* SrCu2S2 in No. 139, neutral interstitial H, 45-atom cell: PBEsol net spin moment of the cell 0.926 μB, largest spin moment on one atom 0.138 μB
* InGa4As5 in No. 160, Hg-on-Ga substitution (site 1 of 4), 1 in 16: r²SCAN+D4 (remark: doubtful) net spin moment of the cell 0.481 μB, largest spin moment on one atom 0.045 μB
* sodium manganese dioxide in No. 2, neutral interstitial Li, 24-atom cell: PBEsol net spin moment of the cell 1 μB, largest spin moment on one atom 3.957 μB
* HfSTe, vanadium-on-Hf substitution in a sheet, under +2% of biaxial strain in its plane, 25% V: LDA (remark: doubtful: the moment doesn't fit the electron count, so bands are partly filled on this k-mesh) net spin moment of the cell 1.25 μB, largest spin moment on one atom 1.636 μB
* In2GaAlP4 in No. 156, Pb-on-Ga substitution, 1 in 4: LDA (remark: doubtful) net spin moment of the cell 0.004 μB, largest spin moment on one atom 0.002 μB
* PbSnS2 in No. 38, neutral S on the Pb site, 24-atom cell: LDA (remark: doubtful: the moment doesn't fit the electron count, so bands are partly filled on this k-mesh) net spin moment of the cell 1.038 μB, largest spin moment on one atom 0.274 μB
* Mg2TiGeO6 in R3, neutral Mg-on-Ti antisite, 40-atom cell: LDA net spin moment of the cell 2 μB, largest spin moment on one atom 0.227 μB
* VNbMo2O10 in No. 99, neutral O vacancy defect (next to 1 V), 28-atom cell: PBE net spin moment of the cell 2.953 μB, largest spin moment on one atom 1.127 μB